Computed values

According to transition-state theory on r²SCAN+rVV10, the reaction P-O + H2 → P-H + H-O of one molecule with one P-O bond in phosphosilicate glass with one P to eight Si (modelled as Si32P4O74) (at one 1.57 Å bond picked as typical, with the attacked P bonded to 4 O, and the leaving O to 1 P and 1 Si at an angle of 153° to the bond) (remark: not checked against measurements; the glass is a bond-switching model; may be several orders of magnitude too high; the highest of 2 saddles; the H passes by way of another atom; a higher saddle may lie on the way; no tunnelling or back reaction) has a log10 of the reaction rate constant k in s⁻¹ at 25 °C, starting from the molecular precursor state beside the bond of -31.4 and a log10 of the reaction rate per bond in s⁻¹ at 25 °C, in equilibrium with the gas at 1 bar of -34.1.
According to transition-state theory on r²SCAN+rVV10, the reaction Si-N + HF → Si-F + H-N of one molecule with one Si-N bond in amorphous SiOCN with 11% H (modelled as Si40O40N18C10H14) (at one 1.72 Å bond picked as typical, with the attacked Si bonded to 2 O and 2 N, and the leaving N to 3 Si at angles of 118° and 118° to the bond) (remark: not checked against measurements; the glass is a bond-switching model; other bonds change too; may be several orders of magnitude too high; the highest of 2 saddles; rough, as the saddle's unstable mode wasn't resolved; the attacked bond doesn't fully break; no tunnelling or back reaction) has a log10 of the reaction rate constant k in s⁻¹ at 25 °C, starting from the molecular precursor state beside the bond of -16.6 and a log10 of the reaction rate per bond in s⁻¹ at 25 °C, in equilibrium with the gas at 1 bar of -18.6.
According to transition-state theory on PBE0-D3(BJ) with Lindemann falloff, the gas-phase reaction Ti(CH3)2Cp2 → Ti(CH2)Cp2 + CH4 (remark: the same calculation in ωB97M-V missed its lab check on main-group rates) has a log10 k (s⁻¹) at 300 °C in 100 Pa N2 of 0.9.
At the BEEF-vdW + harmonic transition-state theory on rescaled rev-vdW-DF2 geometries and vibrations level, outward N diffusion at ZrSi2(021) (Si-terminated) (axes c < a < b, 1.6 N atoms/nm², from its most stable site up to 2.58 Å deep to that on the surface) (remark: not checked against measurements; a host atom moved far off its site) shows a decimal logarithm of the rate constant k in reciprocal seconds at 200 °C of 9.3, a decimal logarithm of the rate constant k in reciprocal seconds at 300 °C of 9.9 and a decimal logarithm of the rate constant k in reciprocal seconds at 400 °C of 10.4.